| Crystal | Case | Method | Remark | Result |
|---|---|---|---|---|
| V_O defect in the interface region of GeO2 on Ge(001) | 0.6 Å into the amorphous GeO2 from interface 1, total charge 0, reaction: among the atoms of Ge-Ge + NH3, a step that breaks N-H and forms Ge-H | HISS + transition-state theory with a kT/h prefactor | one path at one site in one model; a more direct path may be much lower; an end point may not be fully relaxed; the path dips below its start; not checked against measurements | log10 of the zero-point-corrected forward rate per second (at 125 °C) 10.7; log10 of the zero-point-corrected forward rate per second (at 400 °C) 11.8 |
| N dangling bond (backed by three Si) near the interface of Si3N4 on Si(111) | 5.2 Å into the amorphous Si3N4 from interface 1, total charge 0, reaction: N-H + H′2 → N-H′ + HH′ | r2SCAN + transition-state theory with a kT/h prefactor | one path at one site in one model; not checked against measurements | log10 of the zero-point-corrected forward rate per second (at 125 °C) -4.9; log10 of the zero-point-corrected forward rate per second (at 400 °C) 2.6; log10 of the zero-point-corrected reverse rate per second (at 125 °C) -4.9; log10 of the zero-point-corrected reverse rate per second (at 400 °C) 2.6 |
| vacant O site near the interface of orthorhombic-phase HfO2(100) on amorphous SiO2 | 1.9 Å into the amorphous SiO2 from interface 1, total charge +1, reaction: Si-H-Si → Si-Si + H on a nearby anion | HISS + transition-state theory with a kT/h prefactor | one path at one site in one model; not checked against measurements | log10 of the zero-point-corrected forward rate per second (at 125 °C) -9.7; log10 of the zero-point-corrected forward rate per second (at 400 °C) -0.2; log10 of the zero-point-corrected reverse rate per second (at 125 °C) -33.6; log10 of the zero-point-corrected reverse rate per second (at 400 °C) -14.4 |
| regular O atom near the interface of Al2O3 on cation-terminated In0.5Ga0.5As(001) | 1.5 Å into the amorphous Al2O3 from interface 2, the lower cation-terminated (001) face of In0.5Ga0.5As against Al2O3, total charge +1, reaction: H in a bond of the channel → H on the interface's O | HISS + transition-state theory with a kT/h prefactor | one path at one site in one model; the bonds that change differ from those named; not checked against measurements | log10 of the zero-point-corrected forward rate per second (at 125 °C) -1.0; log10 of the zero-point-corrected forward rate per second (at 400 °C) 4.9 |
| O vacancy near the interface of SiO2 on 4H-SiC, polar (0001)/(000-1) faces | 3.1 Å into the amorphous SiO2 from interface 1, the Si face, (0001), of 4H-SiC against SiO2, total charge 0, reaction: Si-Si + a free H atom → Si• + H-Si, or a bridge of H | r2SCAN + transition-state theory with a kT/h prefactor | one path at one site in one model; the reactants have a lower arrangement; not checked against measurements | log10 of the zero-point-corrected forward rate per second (at 125 °C) 3.1; log10 of the zero-point-corrected forward rate per second (at 400 °C) 7.3 |
| dangling bond of O3≡Si• type near the SiO2/Si0.75Ge0.25(110) interface (Si0.75Ge0.25 strained to Si) | 4.3 Å into the amorphous SiO2 from interface 2, total charge 0, reaction: Si-H + H2O → Si-OH + H2 | RPBE + transition-state theory with a kT/h prefactor | one path at one site in one model; may include a change elsewhere in the stack; not checked against measurements | log10 of the zero-point-corrected forward rate per second (at 125 °C) 5.2; log10 of the zero-point-corrected forward rate per second (at 400 °C) 8.6; log10 of the zero-point-corrected reverse rate per second (at 125 °C) -12.3; log10 of the zero-point-corrected reverse rate per second (at 400 °C) -1.8 |
| threefold-coordinated Si atom with one dangling bond and three Si neighbours, near the interface between HfSiO4 and Si(001) | 0.6 Å into the Si from interface 1, the upper (001) face of Si against HfSiO4, total charge 0, reaction: Si-H → H in one of that atom's back bonds | HISS + transition-state theory with a kT/h prefactor | one path at one site in one model; the same calculation in HSE06 missed its lab check | log10 of the zero-point-corrected forward rate per second (at 125 °C) -10.8; log10 of the zero-point-corrected forward rate per second (at 400 °C) -0.9; log10 of the zero-point-corrected reverse rate per second (at 125 °C) 10.9; log10 of the zero-point-corrected reverse rate per second (at 400 °C) 11.9 |
| SiO2 on fully strained Si0.5Ge0.5(001) (a∥ = a_Si) | Si dangling bond (backed by two Si and one Ge, a model of the Pb1 centre) near the interface, 1.0 Å into the Si0.5Ge0.5 from interface 1, total charge 0, reaction: Si• + H2O → Si-OH + H | HSE06 + transition-state theory with a kT/h prefactor | one path at one site in one model; the bonds that change differ from those named; the released atom ends up bonded, not free; an end point may not be fully relaxed; not checked against measurements | log10 of the zero-point-corrected forward rate per second (at 125 °C) -6.8; log10 of the zero-point-corrected forward rate per second (at 400 °C) 1.5 |
| vacant O site near the boundary between non-crystalline Hf0.5Zr0.5O2 and non-crystalline SiO2 | 5.4 Å into the amorphous SiO2 from interface 1, total charge 0, reaction: Si-Si + H2 → Si-H + H-Si | r2SCAN + transition-state theory with a kT/h prefactor | one path at one site in one model; not checked against measurements | log10 of the zero-point-corrected forward rate per second (at 125 °C) -30.0; log10 of the zero-point-corrected forward rate per second (at 400 °C) -12.3 |